4H-SiC (space group P63mc), started as P63mc (form 1) by SevenNet-0+D3(BJ) (machine-learned potential) => relative total energy (R3m phase taken as zero) 0.54 meV per atom